Task: estimate the LDA result for SbAuS3 [R3c] (at 0.5 GPa).
Answer: theoretical E_gap 0.0 eV

Task: estimate the PET-MAD-S 1.6 (machine-learned potential) result for InAlNSb [Cm].
Answer: bulk elastic modulus 54 GPa

Q: What does PBE+D2 give for Cu3Au-type PdCu₃ (-4.5% biaxial strain in the (001) plane)?
A: The DOS within ~0.2 eV of EF is 0.349 states/eV per atom and the average electron speed at the Fermi level is 7.151 10⁵ m/s.

Task: estimate the GGA-PBE result for Mn2SeTe [P-6m2] (+2.4% biaxial strain in the (0001) plane, other dimensions held).
Answer: highest spin moment of any atom 3.963 μB, energy difference ΔE with respect to the unstrained lattice 7.145 meV/atom and average in-plane stress (tensile positive) 2.635 GPa

Q: What does MACE-MPA-0 (machine-learned potential) give for Co₃Ni₂Si₁₀ [C2/m] (-1% uniaxial strain along [010])?
A: The energy difference ΔE with respect to the unstrained lattice is 0.790 meV/atom and the uniaxial stress σ (positive in tension) is -1.905 GPa.

Q: What does PBE+U give for PbMnCO₄ [Pnma]?
A: The highest spin moment of any atom is 4.620 μB.

Q: What does r²SCAN give for AgScO₂ [P4/mmm] (remark: doubtful)?
A: The DOS within ~0.2 eV of EF is 0.238 states/eV per atom.

Q: What does LDA give for Pb2HfZrO6 [P4/mmm] (remark: doubtful)?
A: The conduction-band effective mass is 0.27 m_e.